Calculated properties

Compound & Symmetry & Case & Method & Remark & Result \\
\hline
Ti10ON & P-1 & +1% uniaxial strain along [001] & LDA & - & density of states N(E) averaged over approximately E_F ± 0.4 eV 0.923 states/eV per atom \\
Li8Mn3Hf & P3m1, no. 156 & constrained to the HfMn3Zn8 lattice & r²SCAN & - & density of states N(E) averaged over approximately E_F ± 0.4 eV 0.628 states/eV per atom; DOS spin polarization near E_F -35.66 %; maximum atom-resolved spin moment 4.213 Bohr magnetons \\
Sn2Cu3Au3 & Pmmm, no. 47 & - & PET-OMat-S (machine-learned potential) & - & mean atomic volume 17.1 Å^3/atom \\
Zn5CaO6 & P3m1, no. 156 & - & GGA-PBEsol & - & conduction-band effective mass 0.20 mₑ \\
ZnMn3C2 & P63/mmc, no. 194 & spins antiparallel between neighbouring (11-20) planes & r²SCAN & - & mean atomic volume 10.6 Å^3/atom \\
V2MoO6 & P-31m & - & MACE-MPA-0 (machine-learned potential) & - & elastic modulus C44 77.72 GPa; Poisson's ratio (Voigt–Reuss–Hill average) 0.361; longitudinal acoustic velocity (polycrystalline average) 6.988 km/s; S-wave velocity of the polycrystalline material 3.263 km/s; Debye temperature derived from elastic moduli 492.9 K \\
Ir3MnO8 & R-3m, no. 166 & +2% uniaxial deformation along [11-20] & PBEsol+DMFT & - & maximum dynamically screened moment of a d shell in the paramagnetic state 3.139 Bohr magnetons; maximum instantaneous local moment of a d shell 3.321 Bohr magnetons \\
AlCr2LaO6 & R3, no. 146 & - & PBEsol+U & not the ground state & net magnetic moment μ 0.60 μB per atom \\
La3ZnO & Pm-3m & - & r²SCAN+rVV10 & - & density of states N(E) averaged over approximately E_F ± 0.2 eV 0.663 states/eV per atom \\
Ga2InBSb4 & R3m, no. 160 & pressure: 1 GPa & r²SCAN & - & lattice constant a 4.231 angstrom; unit cell dimension c 42.07 angstrom; mass per unit volume 5.745 g/cm^3; average nearest-neighbor distance 2.532 angstrom; distance from indium to the closest atom in its first coordination shell 2.722 angstrom; maximum distance from In to its first-shell neighbors 2.791 angstrom \\
Ni3Au4Mn2 & C2/m, no. 12 & - & PBEsol+DMFT & - & maximum dynamically screened moment of a d shell in the paramagnetic state 3.833 Bohr magnetons; maximum instantaneous local moment of a d shell 3.931 Bohr magnetons \\
Ni4Pt3Mn & P4/mmm, no. 123 & +1% biaxial strain parallel to (001) & PET-OMat-S (machine-learned potential) & not the ground state & mean atomic volume 13.1 Å^3/atom \\